First-principles data

titanium orthosilicate in F-43m
functional: DFT-PBEsol
static ε_r: 4.9
experiment: Ti0.5Si0.5O2 (alloy): static permittivity 23 (sol-gel film calcined at 600 C, 0.5 kHz to 13 MHz, approximate)

ZnLiSH in R-3m
functional: DFT-PBEsol
static ε_r: 17.7

ThCa2Te4 in Cmmm
functional: DFT-r2SCAN
static ε_r: 12.3

Zn3BeTe4 in R3m, shear strain of +6.75% between the [1-100] and [0001] directions
functional: DFT-PBEsol
static ε_r: 10.8

AgPN2 in I-42d, under 8 GPa pressure
functional: DFT-PBEsol
static ε_r: 11.0

NaTlSe3 in Cm
functional: DFT-PBEsol
remark: doubtful
static ε_r: 36.0

lithium tetrabromozincate in P-42m
functional: DFT-PBEsol
static ε_r: 5.2

AgNa3Br3I in Cm
functional: DFT-r2SCAN
static ε_r: 4.3

BeMgZn2S4 in P-42m, -1.5% biaxial strain in the (100) plane, other dimensions held
functional: DFT-r2SCAN
static ε_r: 7.6

BiLuO3 in R-3, under 6 GPa pressure
functional: DFT-PBEsol
static ε_r: 24.3

AgAlTe2 in I-42d, +0.8% biaxial strain in the (110) plane
functional: DFT-PBEsol
remark: doubtful
static ε_r: 11.0

In2ScLaO6 in R-3, +0.8% strain applied along the [11-20] axis
functional: DFT-r2SCAN
static ε_r: 15.5